First-principles data

At the GGA-PBEsol level, Au on Si's site in 4H-SiC (space group P63mc) (4H polytype, hexagonal (h) Si site, charge -1, 2 unpaired electrons) (remark: its small supercell probably lowers the symmetry; from a small supercell, whose images affect the defect strongly; rough, as its distortion may be an artifact of one k-point) shows a distance from Au to C (the nearest C) of 2.09 Å, a distance from Au to C (the 2nd nearest C) of 2.11 Å, a distance from Au to C (the 3rd nearest C) of 2.13 Å and a distance from Au to C (the 4th nearest C) of 2.13 Å.